First-principles data

formula & symmetry & system & method & remark & result \\
\hline
PtCoO2 & R-3m, no. 166 & - & HSE12s & - & electronic DOS in a window of about ±0.2 eV centered on the Fermi energy 0.057 states/eV per atom \\
PdSn & Cmcm, no. 63 & - & PBEsol & - & electronic DOS in a window of about ±0.2 eV centered on the Fermi energy 0.383 states/eV per atom; avg. Fermi velocity vF 7.526 10⁵ m/s \\
Sn5Si2C & P3m1, no. 156 & - & mBEEF & - & electronic DOS in a window of about ±0.2 eV centered on the Fermi energy 0.157 states/eV per atom \\
La2AgAu & R-3m, no. 166 & - & r2SCAN & - & electronic DOS in a window of about ±0.2 eV centered on the Fermi energy 1.083 states/eV per atom; avg. Fermi velocity vF 3.101 10⁵ m/s; Drude plasma energy ħω_p averaged over directions 4.088 eV; free-carrier plasma energy in the ab plane 3.701 eV; intraband plasma frequency ωp (E ∥ c) 4.767 eV; ρ0λ averaged over transport directions 13.26 10⁻¹⁶ Ω m² \\
SrAs2 & P21/m, no. 11 & - & r2SCAN & - & electronic DOS in a window of about ±0.2 eV centered on the Fermi energy 0.058 states/eV per atom \\
WRu3In2 & P4/mmm, no. 123 & - & HSE06 & - & electronic DOS in a window of about ±0.2 eV centered on the Fermi energy 0.378 states/eV per atom \\
W3Fe & Fm-3m & - & AM05 & not the ground state & electronic DOS in a window of about ±0.2 eV centered on the Fermi energy 0.654 states/eV per atom; avg. Fermi velocity vF 2.925 10⁵ m/s; spin polarization near EF 22.04 %; largest on-site spin moment 1.842 μB \\
MoNi4 & I4/m & -3% biaxial strain in the (001) plane & HSE06 & - & electronic DOS in a window of about ±0.2 eV centered on the Fermi energy 0.665 states/eV per atom; strain energy per atom 17.73 meV per atom; average in-plane stress (tensile positive) -8.895 GPa \\